Simulation summary

When tetrakis(dimethylamido)zirconium adsorbed on amorphous SiO2 with 4.1 OH per nm² (1.45 nm² cell) is calculated with r2SCAN+rVV10 (remark: one patch of a glass that a learned potential made; the slab has a lower form), the Δμ per cell on adsorption (positive for positive end outward) is 0.68 e Å, the zero-point energy correction to the adsorption energy is 0.09 eV and the harmonic adsorption entropy at 250 °C and 1 bar is -253 J/(mol K).